formula	system	theory	remark	result
unmodified iridium (111)	ordered monolayer of the carboxylic acid C7HF5O2 (R-COOH → RCOO* + ½ H2, R = pentafluorophenyl)	r²SCAN+rVV10 on rev-vdW-DF2 geometries	this kind of calculation missed its lab check	optimal packing density among 2.62, 3.14 and 3.93 (lowest energy per molecule) 3.93 molecules/nm²
unmodified nickel (111)	ordered monolayer of the phosphonic acid C11H26NO3P (R-PO(OH)2 → RPO3H* + ½ H2, R = 11-aminoundecyl)	r²SCAN+rVV10 on rev-vdW-DF2 geometries	this kind of calculation missed its lab check	optimal packing density among 3.21, 3.85 and 4.81 (lowest energy per molecule) 3.21 molecules/nm²